Calculated properties

We ran DFT-r2SCAN on Ag2Pd3Sn in #65 and found that its formation energy per atom is -0.30 eV per atom.
We ran DFT-PBEsol on Ir substituting for Ge in Hf3Ge2 in P4/mbm (1 in 12) and found that its DOS within ~0.4 eV of E_F is 0.687 states/eV per atom.
We ran DFT-r2SCAN on CuRu3Ta2Ti2 (11-20) in #160 (t_film = 10.9 Å) and found that its DOS within ~0.2 eV of E_F is 0.549 states/eV per atom.
When the (101) surface of Pd4Te in P-421c (7.9 Å film) is calculated with DFT-HSE06 (remark: doubtful: it includes the strain energy of another functional's geometry), the surface formation energy is 1.09 J m-2.
We ran DFT-r2SCAN on OSc2 (11-20) in #164 (t_film = 6.4 Å) and found that its surface formation energy is 1.29 J m-2.
We ran GFN1-xTB (tight binding) on W3Se5S in Cm (remark: doubtful: it relaxed to a cell whose proportions differ from the given one's by over 8%) and found that its effective mass of electrons is 0.62 m_0.
We ran r2SCAN+D4 on I4In2Sr (1 1 0) in #12 (t_film = 13.3 Å) and found that its surface formation energy is 0.21 J m-2.
When RuSnTiV (1 1 0) in #216 (t_film = 8.9 Å) is calculated with HSE12s, the net magnetization is 0.75 μB/atom.
We ran r2SCAN+D3(BJ)-ATM on a C substitutional on N (site 5 of 7) in Al4Ga2InN7 in #160 (site fraction 1/21) (remark: doubtful: the moment doesn't fit the electron count, so bands are partly filled on this k-mesh) and found that its M_tot per cell is 0.750 μ_B and its largest on-site spin moment is 0.290 μ_B.
We ran DFT-PBEsol on Ge4Ti3Zr2 in #14 and found that its Debye characteristic temperature from elastic data is 483.9 K.
When HfSn2SiO8 in Immm is calculated with DFT-r2SCAN, the mean atomic volume is 11.1 Å³/atom.
When SrSnS2F in P4/nmm is calculated with r2SCAN+SOC, the DOS within ~0.2 eV of E_F is 0.173 states/eV per atom.
When Ga substituting for Ge (4-fold site) in BaIrGe3 in I4mm (1 in 15) is calculated with DFT-PBEsol, the DOS within ~0.4 eV of E_F is 0.435 states/eV per atom.
We ran MACE-MPA-0 (machine-learned potential) on a neutral Cl monovacancy (next to 2 Mg and 1 Mn) in Cl6MgMn2 in #12 (36-atom cell, chemical potentials of the pure elements) (remark: not the ground state; doubtful: it includes the strain energy of another functional's geometry) and found that its defect formation enthalpy ΔH_f is 3.11 eV.
When neutral interstitial O in GeO6SiSn in #149 (27-atom cell, chemical potentials of the pure elements) is calculated with DFT-PBEsol, the defect formation enthalpy ΔH_f is 3.57 eV.
When a Li substitutional on Ag (site 2 of 3) in Ag5Cu3 in #123 (site fraction 1/20) is calculated with DFT-PBEsol, the DOS within ~0.4 eV of E_F is 0.290 states/eV per atom.
We ran DFT-PBEsol on Li substituting for Si in Lu2SiO5 in P21/c (1 in 4) and found that its substitution energy E_sub is 9.29 eV.
We ran DFT-r2SCAN on Au2Ni4Si7 (0 0 1) in #12 (t_film = 14.9 Å) and found that its DOS within ~0.2 eV of E_F is 0.352 states/eV per atom.
We ran HSEsol on the (110) surface of YAlSi in I41md (4.3 Å film) (remark: doubtful: it includes the strain energy of another functional's geometry) and found that its surface formation energy is 1.31 J m-2.
We ran DFT-PBEsol on an Al substitutional on Ge (site 3 of 3) in ordered RhGe0.75Si0.25 in #6 (site fraction 1/12) and found that its substitution energy E_sub is -0.26 eV.
We ran DFT-r2SCAN on Co2FeNi4Pd in #47 and found that its DOS within ~0.4 eV of E_F is 0.784 states/eV per atom, its spin polarization near the Fermi level is -65.95 % and its largest on-site spin moment is 2.954 μ_B.
We ran r2SCAN+D3(BJ)-ATM on a Zn substitutional on Ga in C3GaNSi3 in #6 (site fraction 1/4) and found that its calculated largest spacing between adjacent energy levels near the Fermi level is 2.974 eV and its calculated E_gap (HOMO-LUMO) is 0.000 eV.
When a Ga substitutional on Pt (site 1 of 3) in PdPtSi in #6 (site fraction 1/12) is calculated with HSEsol, the DOS within ~0.4 eV of E_F is 0.123 states/eV per atom.
We ran DFT-HSE06 on a Co substitutional on Ni in Ba3Ni2O6 in #139 (site fraction 1/8) (remark: doubtful: the cell isn't fully relaxed) and found that its DOS within ~0.4 eV of E_F is 0.176 states/eV per atom, its spin polarization near the Fermi level is 56.89 %, its M_tot per cell is 13 μ_B and its largest on-site spin moment is 3.164 μ_B.